Calculated properties

Q: What does r²SCAN+rVV10 with HSE06 band edges give for an Y(Ga) center in ordered Ga0.5Al0.5Sb (space group #115) (chemically ordered alloy, growth conditions giving the lowest formation energy, Δμ(Y) = -2.4 eV, Δμ(Ga) = 0 eV with respect to elemental Y and Ga) (remark: not checked against measurements)?
A: The defect formation energy ΔHD,q (q = +2, EF = EV) is 2.85 eV, the defect formation energy ΔHD,q (q = 0, EF = EV) is 2.15 eV, the defect formation energy ΔHD,q (q = -2, EF = EV) is 5.26 eV and the E_form (EF at midgap) is 2.15 eV.

Q: What does binary-encounter-Bethe (BEB) theory on Hartree-Fock orbitals with an ωB97M-V threshold give for gaseous ZnEt(NHMe) (name: ethyl(methylamido)zinc) (remark: this method missed its lab check)?
A: The peak electron-impact TICS is 14.0 Å².

Task: estimate the PW6B95-D3(BJ)//ωB97X-D3(BJ) result for the gas-phase reaction ZrCl4 + PH3 → Zr(PH2)Cl3 + HCl (remark: the same calculation in ωB97M-V missed its lab check on transition metals' reaction enthalpies).
Answer: heat of reaction ΔH at 298 K 140.4 kJ mol⁻¹

Q: What does HSE06 give for Vac(O)-Ti(Mg) in rock salt MgO (lowest formation energy configuration for each q) (remark: the supercell may bias an open shell's anisotropy; not checked against measurements)?
A: The lower bound over defect orientations of the formation energy change per unit tensile biaxial strain in the (001) plane, charge -1, Fermi level at VBM is -176 meV/%, the (dE_f/dε_∥)_max over orientations, (001) biaxial strain, tension positive, q = -1, EF = E_VBM is -88 meV/%, the lowest slope of formation energy vs. tensile strain among defect orientations, uniaxial stress along [110], charge -1, Fermi level at the valence band maximum is -84 meV/% and the upper limit over orientations of the formation energy vs. tensile strain slope, uniaxial stress along [110], charge -1, Fermi energy at the valence band edge is -42 meV/%.

Q: What does r2SCAN give for interstitial As at the perfect 60° dislocation in Si (space group Fd-3m) (Burgers vector 1/2⟨110⟩, line along ⟨110⟩, glide plane (111), core structure: glide set, with a 5/7 ring and its core atoms paired along the line, one defect per 15.4 Å of line) (remark: this method missed its lab check; the clean dislocation would itself be charged)?
A: The binding energy to the dislocation in charge state 0 (positive = attractive) is 2.90 eV.

Q: What does RPBE give for diffusion of the pair of substitutional S and a vacancy on Co sites along the coincidence interface of Si-terminated CoSi2(111) with Ta-terminated WC-type TaN(0001) (domain-matched at 7:12 surface unit cells, 10.9° twist, TaN carrying strains of -2.2% and -2.2%) (remark: the same calculation in r2SCAN missed its lab check; an idealized interface; the defect's lowest form includes an antisite, and might come apart; a path might leave an antisite behind; a lower path may exist)?
A: The [-101] migration barrier is 3.15 eV, the [1-21] migration barrier is 3.15 eV, the excess migration barrier over bulk for the easiest direction is 1.05 eV and the migration barrier in the easiest direction minus the bulk's, plus the segregation energy is -0.20 eV.

Q: What does PBEsol on r²SCAN geometries give for vacancy-mediated migration of nickel in RuSi (space group #221) (occupying the Si lattice site, associated with a missing Si atom) (remark: not checked against measurements; may not be converged with the cell's size)?
A: The solute–vacancy binding enthalpy at 0 K (positive when the pair is bound) is -0.15 eV.

Task: estimate the r²SCAN+rVV10//rev-vdW-DF2 result for H adatom on the Ni-terminated (100) facet of δ-Ni2Si, with lattice parameters b < a < c and 5.7 I atoms per nm² preadsorbed (slab cell with a surface area of 1.05 nm²) (remark: the same calculation in rev-vdW-DF2 missed its lab check on clean surfaces).
Answer: E_form (ref. H2(g)) -0.40 eV and adsorption energy relative to that on the clean surface (positive = destabilized) -0.06 eV

Task: estimate the r²SCAN+rVV10 result for Hf0.5Zr0.5O2 in the orthorhombic Pbcn structure with 3.12% Zn and 3.12% W substitution on the cation sublattice (no applied stress, one SQS realization with cell contents Hf15Zr15ZnWO64).
Answer: volume per cation site 36.40 Å^3

Task: estimate the HSE06 result for O(i)-Zr(Ga) in β-Ga2O3 (charge 0, spin 1/2, on the Ga site with 6 O at a mean 2.00 Å, about C1 symmetry, nucleus: Zr with 7 O at 2.05 to 2.24 Å, part of the defect, 2.08 Å from the atom with the most spin) (remark: this charge is never the stable one; the isotropic part is numerically unsure by about 3 MHz; the isotropic part lacks core polarization).
Answer: ⁹¹Zr principal hyperfine coupling constant of smallest magnitude 14.6 MHz, intermediate-magnitude principal value of the ⁹¹Zr hyperfine tensor 16.3 MHz and ⁹¹Zr principal hyperfine coupling constant of largest magnitude 17.2 MHz

Task: estimate the r²SCAN+rVV10 result for the reaction Hf-O + H2 → Hf-H + H-O of one molecule with one Hf-O bond in amorphous HfAl2O5 (at one 2.11 Å bond picked as typical, with the attacked Hf bonded to 8 O, and the leaving O to 2 Al and 1 Hf at angles of 106° and 113° to the bond) (remark: not checked against measurements; a learned potential made the glass; other bonds change too; the search is unsure in glasses with a metal).
Answer: energy of the pre-reaction complex relative to the gas-phase molecule and the bare glass 1.43 eV

Task: estimate the r²SCAN on r²SCAN+rVV10 geometries result for a Cl atom (bonded to Si) of intact adsorbed SiCl2 on clean NiSi(010) slab (Miller indices referred to the Pnma cell with b shortest) (at a coverage of 0.89/nm²) (remark: the thin slab distorts; the surface is metastable, as it has a lower form; at best metastable, as a reacted form is lower).
Answer: net Bader charge of the chlorine atom in the ground state -0.75 e, Bader charge on Cl in the core-hole state, including the charge of the hole -0.07 e and extra electrons in the adsorbate's Bader volumes with the core hole relative to the ground state (overestimate of charge transfer) 0.80